Computed values

initially bare W(110) after adding 14.2 F per nm², one impact of a neutral 15 eV Ar atom, incident along the normal, on a line that passes 1.68 Å from F 1.6 Å above the top and 1.37 Å from F 1.3 Å above the top, slab at 0 K, at the moment of the greatest force on the projectile by r²SCAN (remark: not checked against measurements; one trajectory, not a mean) -> potential energy V (zero for the slab at rest with the projectile far away) 8.94 eV
α-quartz SiO$_{2}$(0001) with 9.7 geminal silanols per nm², Cl-substituted at 9.7 OH sites per nm², one impact of a neutral 25 eV Ar atom, incident at 0° to the surface normal, trajectory 1.93 Å from Cl (height 0.7 Å above the top) and 0.54 Å from O (depth 1.4 Å below the top), 0 K slab, snapshot at peak projectile force by r²SCAN+rVV10 on r²SCAN geometries (remark: not checked against measurements; one trajectory, not a mean) -> potential energy V (zero for the slab at rest with the projectile far away) 10.57 eV
clean monoclinic HfO$_{2}$($\bar{1}$11) surface, one impact of a neutral 50 eV Kr atom, normal incidence, aimed 0.1 Å from the highest Hf atom, on a line passing 1.69 Å from O at the top and 0.10 Å from Hf 0.9 Å below the top, slab at 0 K, at the moment of greatest force on the projectile by RPBE on r²SCAN geometries (remark: not checked against measurements; one trajectory, not a mean) -> potential energy V (zero for the slab at rest with the projectile far away) 36.62 eV
Si(100)-(2×1), with one Cl on each dimer atom, one impact of a neutral 50 eV Xe atom, incident along the normal, aimed at a point 0.1 Å from the highest Si atom, on a line that passes 0.75 Å from Cl 1.9 Å above the top and 0.10 Å from Si at the top, slab at 0 K, at the moment of the greatest force on the projectile by RPBE on r²SCAN geometries (remark: not checked against measurements; one trajectory, not a mean) -> potential energy V (zero for the slab at rest with the projectile far away) 11.53 eV
bare Si0.5Ge0.5(100), with buckled dimers (p(2×2)), one impact of a neutral 15 eV Ar atom, incident along the normal, on a line that passes 0.80 Å from Ge at the top and 1.81 Å from Ge 1.5 Å below the top, slab at 0 K, at the moment of the greatest force on the projectile by r²SCAN+rVV10 on r²SCAN geometries (remark: not checked against measurements; one trajectory, not a mean) -> potential energy V (zero for the slab at rest with the projectile far away) 7.18 eV
WS$_{2}$ monolayer, one impact of a neutral 15 eV Ar atom, θ$_{i}$ = 0°, aim point 0.1 Å off the centre of the largest gap between the top atoms, impact parameters 1.73 Å and 1.87 Å to two S atoms at the top, T = 0 K, at the instant of maximum force on the projectile by r²SCAN (remark: not checked against measurements; one trajectory, not a mean) -> potential energy V (zero for the slab at rest with the projectile far away) 8.64 eV
bare MgO(100) slab, one impact of a neutral 35 eV Ar atom, at normal incidence, aiming point 0.1 Å from the highest-lying atom (O), impact line 0.09 Å from top O and 0.10 Å from Mg 2.1 Å deeper than the top, slab temperature 0 K, at the maximum of the force on the projectile by r²SCAN+rVV10 on r²SCAN geometries (remark: not checked against measurements; one trajectory, not a mean) -> potential energy V (zero for the slab at rest with the projectile far away) 12.14 eV